formula  space group  system  method  E<sub>strain</sub> [meV/atom]  mean in-plane stress σ<sub>∥</sub> (positive = tensile) [GPa]
In<sub>2</sub>GaAlP<sub>4</sub>  Cm  biaxially strained by -3% in the (001) plane, cell otherwise fixed  r2SCAN  25.08  -6.222
Pb<sub>5</sub>SSe<sub>4</sub>  I4/mmm  (110)-plane biaxial strain: -1.5%  GFN1-xTB (tight binding)  11.21  -4.868
PdNi<sub>9</sub>Al<sub>2</sub>  P4/mmm  (001)-plane biaxial strain: -2%  PET-OMat-S (machine-learned potential)  6.523  -4.808
GeSi<sub>7</sub>  R3  biaxially strained by -1.5% in the (0001) plane, cell otherwise fixed  PET-OMAD-S (machine-learned potential)  4.892  -2.819